First-principles data

Ni2Pd6Pt (space group C2/m) by r²SCAN → field gradient Vzz (Pt) -3.08 ×10²¹ V/m², field gradient's asymmetry (Pt) 0.17